Computed values

At the DFT (r2SCAN) level, NaKSiH<sub>6</sub> (space group F-43m, No. 216) shows a total magnetic moment per atom of 0.00 μB/atom.
According to DFT (r2SCAN), Ta<sub>2</sub>Tl<sub>2</sub>O<sub>7</sub> (space group Fd-3m, No. 227) has a total magnetic moment per atom of 0.00 μB/atom.
According to DFT (r2SCAN), RhCaF<sub>6</sub> (space group R-3, No. 148) (remark: the magnetic order is undecided) has a total magnetic moment per atom of 0.12 μB/atom.
At the DFT (r2SCAN) level, DyNiPt3Al5 (space group P3m1) (remark: 4f moments left out) shows a total magnetic moment per atom of 0.00 μB/atom.